compound  space group  theory  plasma frequency ω_p [eV]  rms electron group velocity at E_F [×10⁵ m/s]  product of electrical resistivity ρ and carrier mean free path λ [×10⁻¹⁶ Ω m²]  ω_p,min [eV]  ħω_p (max) [eV]  ρλ along the most favorable axis [×10⁻¹⁶ Ω m²]
Cu₂InSi  P2₁/m, monoclinic  r²SCAN  6.24  9.22  12.5  5.88  6.73  10.9
Hf₂Pt₃Au₃  R32, rhombohedral  r²SCAN  3.63  4.54  19.2  3.03  3.89  16.7
HgSbAs  R3m, rhombohedral  r2SCAN+rVV10  2.55  6.24  50.9  2.38  2.86  43.1
MnAsS  P21/c  r²SCAN  1.76  2.65  45.0  1.24  2.11  30.3